Computed values

compound	symmetry	method	remark	net spin moment [μ_B/atom]
hexagonal ScTiAl$_{3}$C$_{4}$	#186	r2SCAN	-	0.0
SmCo2Si2	I4/mmm	r2SCAN	4f moments left out	0.0
rhombohedral Ti$_{3}$N$_{2}$H$_{2}$	#166	r2SCAN	-	0.0
alpha-ZrNI	-	r2SCAN+rVV10	-	0.0
Pb3Zr2N2S2	P-3m1	PBEsol	-	0.0
rhombohedral IrO$_{3}$	#167	r2SCAN	-	0.0
tetragonal Ta$_{8}$Al	#139	PBE	-	0.0
tetragonal SrMgSi	#129	r2SCAN	-	0.0
tetragonal BaRhSi$_{3}$	#107	r2SCAN	-	0.0
KAgBr2	P4/mmm	r2SCAN	-	0.0
monoclinic SrAl$_{2}$I$_{8}$	#13	r2SCAN+rVV10	-	0.0
monoclinic YbThC$_{2}$H$_{2}$	#8	r2SCAN	-	0.0